DFT results

| crystal | symmetry | system | functional | remark | result |
|---|---|---|---|---|---|
| GaF$_3$ in the amorphous phase | - | ligand transfer F* + Si(CH3)4 → CH3* + SiF(CH3)3, which hands CH3 to a top Ga atom (originally bonded to 5 F), 1.39 nm^2 surface supercell | rev-vdW-DF2//r2SCAN+rVV10 | r2SCAN+rVV10 missed its lab check on barriers; one site of one small amorphous model | activation barrier relative to the adsorbed state 0.91 eV; apparent activation barrier relative to the separated reactants 0.44 eV; barrier for the reverse step, starting from the adsorbed products 1.35 eV |
| amorphous 1:4:1 indium-gallium-zinc oxide | - | In atom (bonded to 5 O; 3.10 Å from the defect) at interstitial H (charge -1; as H on metal; nearest metals Ga at 1.7 Å, Ga at 1.8 Å, Ga at 2.6 Å, Zn at 2.7 Å and In at 3.1 Å) | DFT-r2SCAN | not checked against measurements; a learned potential made the glass; usually not the lowest form at this charge; without the cell's charged background, about 0.2 eV higher per unit of positive charge; with the core hole its sign may differ | initial-state chemical shift of the In 1s binding energy from its mean in the defect-free film 0.27 eV; defect-induced initial-state shift in the In 1s binding energy of the same atom -0.04 eV |
| the reaction CF* → C* + F* on Ru(0001) precovered with 5.9 N per nm² | - | 1.02 nm² cell | rev-vdW-DF2 | not checked against measurements | reaction energy E$_{rxn}$, non-interacting separate adsorbates 0.46 eV |
| the reaction SiH3N(CH3)2* → SiH2N(CH3)2* + H* on Ni/Si-terminated NiSi(111) precovered with 1.9 dmap per nm² | - | 1.54 nm² cell, dmap: 1-dimethylamino-2-propoxide | harmonic transition-state theory on rev-vdW-DF2 | this method missed its lab check on clean surfaces' barriers; an adsorbed state may be short-lived; the layer has a lower arrangement that the search missed; may be too fast, as any rise to the separated fragments isn't counted | log10(k$_f$/s⁻¹) at 200 °C 12.0; log10(k$_f$/s⁻¹) at 300 °C 12.2; log10(k$_f$/s⁻¹) at 400 °C 12.3 |
| cubic Ir | Fm-3m | [001] step on the (110) surface, vicinal model: unreconstructed (320), single-height steps, terrace width = 6.8 Å | DFT-PBEsol | rough, as it depends on the slab's thickness; such dipoles came out smaller than the few measured ones | electric dipole moment of one repeat length of step (positive for work function change ΔΦ < 0) 0.008 D |
| glassy TiSi$_2$O$_6$ | - | one N2 molecule, at the minimum-energy site of one simulation cell, centre 3.13 Å from the closest atom of the guest-free glass, closest contact N···O = 3.10 Å | PBE0-D3(BJ) on r2SCAN+rVV10 geometries | not checked against measurements; a learned potential made the glass | ΔE$_{sol}$ (free gas → dissolved state, negative if exothermic) -0.31 eV |
| orthorhombic HfO$_2$ | Pca2$_1$ | H–Sr defect pair (H$_\text{i}$–Sr$_\text{Hf}$), charge -1, C1 symmetry, local vibrational mode: the 2nd highest of 3, a bend or wag of H across its bond to O | HSE06 at r2SCAN's lattice | the structure may be metastable in r2SCAN | harmonic frequency 982 cm-1 |
| hexagonal SiC | P6$_3$mc | 6H phase, stretched in the [10-10] direction, transverse and shear stresses relaxed | DFT-r2SCAN | not checked against measurements | engineering tensile strain at peak stress 17.5 % |
| alpha-GaN | - | Be–B defect pair (Be$_\text{Ga}$–B$_\text{Ga}$), spin state with total moment 1 μB for defect charge 0 and 0 μB for defect charge -1 | HISS | the pair isn't bound at some charges; this method missed its lab check | (0/−1) thermodynamic transition level above the valence band edge 1.44 eV; (0/−1) thermodynamic transition level below the conduction band edge 2.62 eV |
| amorphous Ga2O3 | - | O atom (bonded to 3 Ga; 2.73 Å from the defect) at an O vacancy with one H 2.1 Å away (charge -1; as H on metal; the missing O was bonded to 3 Ga; the metals nearest to the vacant site are Ga at 1.4 Å, Ga at 1.6 Å, Ga at 2.2 Å, Ga at 3.2 Å and Ga at 3.6 Å) | HSE06 on r2SCAN geometries | such values missed their lab check; a learned potential made the glass; metals trap two of the electrons | electric quadrupole coupling constant C_Q of the O-17 nucleus 6.08 MHz |
| Ge-I | - | Cu at an interstitial site, charge state +1 | r2SCAN + T-matrix | not checked against measurements; rough, as an atom is too loosely held to be harmonic | lowest phonon resonance frequency (sharp or broad resonance) in the scattering phase shifts 1.0 THz |
| α-Al$_2$O$_3$ | - | Y–Ca defect pair (Y$_\text{Al}$–Ca$_\text{Al}$), charge 0, spin 1/2, about C1 symmetry, nucleus: Y with 8 O at 2.07 to 3.00 Å, part of the defect, 4.13 Å from the atom with the most spin | r2SCAN on HSE06 geometries | the isotropic part lacks core polarization | ⁸⁹Y isotropic hyperfine coupling constant -10.7 MHz; A$_{dip}$(⁸⁹Y) (A∥ = A$_{iso}$ + 2A_dip) -5.08 MHz |